Simulation summary

Task: estimate the r²SCAN result for an isolated 0.73 nm thick (100) slab of cubic PtAl (P213) (6 atomic layers, both faces Al/Pt-terminated and cut 0.92 Å above the next Al/Pt layer, with 4.2 N atoms/nm² adsorbed in an ordered layer on the top face) (remark: the adsorbed layer is unstable against desorbing as molecules).
Answer: vertical distance of nitrogen above the slab's uppermost atom 0.73 angstrom, shortest N(ads)–Al interatomic distance 1.80 angstrom and shortest N(ads)–Pt interatomic distance 2.05 angstrom